Computed values

| Compound | Case | Method | Length of the Br–Hf bond [angstrom] | Br–Ru bond length to the surface [angstrom] | Height along the surface normal, measured from the adsorbate-free slab's topmost heavy atom [angstrom] |
|---|---|---|---|---|---|
| pristine ruthenium (0001) substrate | Br atom (bonded to Hf, and to Ru of the surface; one of 2 alike) of intact adsorbed HfBr4, surface coverage 0.99 nm⁻² | r²SCAN+rVV10 | 2.61 | 2.68 | 2.7 |